Simulation summary

[DFT (r2SCAN)] Ca4BiTe2I (I4/mmm, no. 139), silicon dopant on a bismuth site, substitution level 1/4: net spin moment of the cell = 1 μB
[DFT (r2SCAN)] BaWN3 (P1), O substituting for N (site 5 of 6), 1 in 18: net spin moment of the cell = 1 μB, largest spin moment on one atom = 0.241 μB